Calculated properties

crystal	symmetry	system	theory	remark	result
alpha-Al2O3	#167	lanthanum-zirconium pair (LaAl–ZrAl), charge 0, spin 1/2, about C3 symmetry, nucleus: Al with 6 O at 1.83 to 2.00 Å, 2.89 Å from the atom with the most spin, mean of 3 alike	HSE06	the isotropic part lacks core polarization	principal ²⁷Al hyperfine coupling of smallest magnitude 3.81 MHz; intermediate-magnitude principal value of the ²⁷Al hyperfine tensor 3.95 MHz; ²⁷Al principal hyperfine constant A_ii (largest in magnitude) 5.34 MHz
zinc-blende GaP	F-43m	Cd on Ga's site next to interstitial H, in its lowest form at each charge	r2SCAN	the pair may not be bound; not checked against measurements	minimum principal component of the elastic dipole tensor, charge state -2, Fermi level at the valence band maximum (positive for expansion) 5.3 eV; middle eigenvalue of the elastic dipole tensor, charge state -2, E_F at the valence band maximum (positive for lattice expansion) 7.4 eV; elastic dipole tensor, max. principal value (q = -2, E_F at VBM, > 0 for expansion) 7.6 eV
a Ge dangling bond (backed by three Ge) near the interface of GeO2 on Ge(110)	-	0.9 Å into the Ge from interface 1, total charge 0, reaction: Ge• + H2 → Ge-H + H	r2SCAN	one path at one site in one model; the released atom ends up bonded, not free; may include a change elsewhere in the stack; not checked against measurements	E_IS − E(DB⁰) − E(H2, gas) 0.05 eV; ΔE_TS vs. DB⁰ + H2(g) 0.83 eV; relative energy of the final state (zero: separated neutral dangling bond and H2 gas molecule) 0.17 eV
the reaction SiClI3* → SiI3* + Cl* on Co/Si-terminated CoSi2(110)	-	-	harmonic transition-state theory on rev-vdW-DF2	this method missed its lab check on barriers; a lower path, on which other bonds change too, may exist	base-10 logarithm of the forward reaction rate constant in s⁻¹ at 200 °C 8.0; base-10 logarithm of the forward reaction rate constant in s⁻¹ at 300 °C 8.9; base-10 logarithm of the forward reaction rate constant in s⁻¹ at 400 °C 9.5; log10 k_b (s⁻¹ per site, unit coverages) at 300 °C -1.0; reactive sticking coefficient at 300 °C (log10) 0.0